{"compound": "H/RuAl(110) with 1.0 H atoms nm⁻² adsorbed on the originally clean surface", "system": "lateral cell area of 1.00 nm²", "method": "r²SCAN+rVV10", "remark": "from a provisional projection; r2SCAN+rVV10's magnetism here may be an artefact", "bond-averaged H-Ru ICOHP for added H atoms with Ru coordination number 2 [eV]": -1.90, "mean ICOBI per H–Ru bond, added H with 2 Ru neighbours": 0.27}